Simulation summary

gas-phase reaction Ni(Me-amd)2 → Ni(CH3NCNCH3)(Me-amd) + CH3, Me-amd: N,N'-dimethylacetamidinate; ωB97M-V//PBE0-D3(BJ) (remark: not checked against measurements); reaction enthalpy at 298 K: 344.0 kJ/mol
gas-phase reaction Ir(hfac)3 + H2O → Ir(OH)(hfac)2 + Hhfac, hfac: hexafluoroacetylacetonato; ωB97M(2)//PBE0-D3(BJ) (remark: not checked against measurements); reaction enthalpy at 298 K: 196.2 kJ/mol
the gas-phase reaction cod → cyclo[CCCH2CH2CHCHCH2CH2] + H2, cod: 1,5-cyclooctadiene; rev-vdW-DF2//PBE0-D3(BJ) (remark: not checked against measurements); reaction enthalpy at 298 K: 188.2 kJ/mol
gas-phase reaction CoCp2 → Co + [CH]1[CH][CH][CH]([CH]2[CH][CH][CH][CH]2)[CH]1; ωB97M-V//PBE0-D3(BJ) (remark: not checked against measurements; unsure, as CCSD(T) disagrees; a ground state's spin is unsure); reaction enthalpy at 298 K: 382.0 kJ/mol
gas-phase reaction Al(EtCp)Cl2 → AlCl2 + EtCp; optB88-vdW//PBE0-D3(BJ) (remark: not checked against measurements); reaction enthalpy at 298 K: 296.9 kJ/mol
reaction NbCl₅(g) + SiH₄(g) → Nb(SiH₃)Cl₄(g) + HCl(g); PBE0-D3(BJ)//ωB97X-D3(BJ) (remark: not checked against measurements); reaction enthalpy at 298 K: 85.9 kJ/mol
gas-phase reaction RuF3 → RuF2 + F; RPBE//PBE0-D3(BJ) (remark: not checked against measurements; spin-orbit coupling is treated only roughly); reaction enthalpy at 298 K: 339.5 kJ/mol
gas-phase reaction Al(CH3)2I → Al(CH3) + CH3I; ωB97M(2)//PBE0-D3(BJ) (remark: not checked against measurements); reaction enthalpy at 298 K: 313.1 kJ/mol
the gas-phase reaction Y(NMe2)3 → YH(NMe2)2 + MeN=CH2; PBE0-D3(BJ) (remark: not checked against measurements); reaction enthalpy at 298 K: 197.0 kJ/mol; reaction entropy at 298 K and 1 bar: 170 J/(mol K)
gas-phase reaction MoOF4 + SiF(OH)(OSiH3)2 → Mo(OSiF(OSiH3)2)(OH)F4, second reactant: a molecular model of a silanol beside a fluoride; surface modeled: silica; PBE0-D3(BJ)//ωB97X-D3(BJ) (remark: not checked against measurements); reaction enthalpy at 298 K: 16.3 kJ/mol
protonolysis channel of the gas-phase TiI₄ + (CH₃)₂NNH₂ reaction leading to Ti(CH₃N(CH₃)NH)I3 + HI; PBE0-D3(BJ)//ωB97X-D3(BJ) (remark: the same calculation in ωB97M-V missed its lab check on transition metals' reaction enthalpies); reaction enthalpy at 298 K: -12.5 kJ/mol
vapor-phase HCl addition to MoOF₄ producing Mo(OH)ClF₄; PBE0-D3(BJ)//ωB97X-D3(BJ) (remark: not checked against measurements); reaction enthalpy at 298 K: 52.8 kJ/mol
ligand redistribution MoO₂F₂(g) + SiH₂Cl₂(g) → MoO₂ClF(g) + SiH₂ClF(g); PBE0-D3(BJ)//ωB97X-D3(BJ) (remark: not checked against measurements); reaction enthalpy at 298 K: -42.0 kJ/mol
the gas-phase reaction CH3CHCHCCH → CH2CCHCCH + H2; rev-vdW-DF2//PBE0-D3(BJ) (remark: not checked against measurements); reaction enthalpy at 298 K: 165.5 kJ/mol
ligand redistribution GeCl₄(g) + AlH(CH₃)₂(g) → GeHCl₃(g) + Al(CH₃)₂Cl(g); CCSD(T)//ωB97X-D3(BJ) (remark: not checked against measurements); reaction enthalpy at 298 K: -114.8 kJ/mol
gas-phase reaction Mo(NtBu)2(OiPr)2 → Mo(NtBu)2H(OiPr) + Me2CO; ωB97M(2)//PBE0-D3(BJ) (remark: not checked against measurements); reaction enthalpy at 298 K: 139.6 kJ/mol
gas-phase protolysis WH2Cp2 + N2H4 → WH(NH2NH)Cp2 + H2; PW6B95-D3(BJ)//ωB97X-D3(BJ) (remark: the same calculation in ωB97M-V missed its lab check on transition metals' reaction enthalpies); reaction enthalpy at 298 K: 38.7 kJ/mol
the gas-phase oxidative addition Rh(CH2CHCH2)(CO)2 + CH3CH2I → Rh(CH2CHCH2)(C2H5)I(CO)2; PW6B95-D3(BJ)//ωB97X-D3(BJ) (remark: the same calculation in ωB97M-V missed its lab check on transition metals' reaction enthalpies); reaction enthalpy at 298 K: -11.6 kJ/mol
gas-phase protolysis Rh(cod)Cp + HCl → Rh(cod)Cl + CpH, cod: 1,5-cyclooctadiene; PW6B95-D3(BJ)//ωB97X-D3(BJ) (remark: the same calculation in ωB97M-V missed its lab check on transition metals' reaction enthalpies); reaction enthalpy at 298 K: 74.9 kJ/mol
the gas-phase reaction RuCp(dmpd) + NH3 → RuCp(NH2) + Hdmpd, dmpd: 2,4-dimethylpentadienyl; CCSD(T)//PBE0-D3(BJ) (remark: not checked against measurements); reaction enthalpy at 298 K: 229.7 kJ/mol
the gas-phase reaction Zr(N(CH3)2)3Cp → ZrH(N(CH3)2)2Cp + CH3NCH2; PBE0-D3(BJ) (remark: not checked against measurements); reaction enthalpy at 298 K: 188.0 kJ/mol; reaction entropy at 298 K and 1 bar: 169 J/(mol K)
gas-phase reaction CuI → Cu + I; ωB97M(2)//PBE0-D3(BJ) (remark: not checked against measurements); reaction enthalpy at 298 K: 276.4 kJ/mol
gas-phase oxidative addition Rh(hfac)(CO) + SiH4 → RhH(SiH3)(hfac)(CO), hfac: hexafluoroacetylacetonate; PW6B95-D3(BJ)//ωB97X-D3(BJ) (remark: the same calculation in ωB97M-V missed its lab check on transition metals' reaction enthalpies); reaction enthalpy at 298 K: -155.4 kJ/mol
reaction CuCl(g) + Si₂Cl₆(g) → Cu(SiCl₃)(g) + SiCl₄(g); ωB97M-V//ωB97X-D3(BJ) (remark: not checked against measurements); reaction enthalpy at 298 K: -42.5 kJ/mol; Gibbs energy of reaction at 100 °C and 1 bar: -46.6 kJ/mol; Gibbs energy of reaction at 200 °C and 1 bar: -48.6 kJ/mol; Gibbs energy of reaction at 300 °C and 1 bar: -50.6 kJ/mol; Gibbs energy of reaction at 400 °C and 1 bar: -52.8 kJ/mol